Simulation summary

crystal	system	method	near-Fermi-level density of states (DOS, window half-width ≈ 0.2 eV) [states/eV per atom]	spin polarization near E_F [%]	largest on-site spin moment [μ_B]
W4B3	(010)-oriented film, thickness ≈ 8 Å, Cr substituted for the outermost W	PBEsol	0.695	20.53	1.566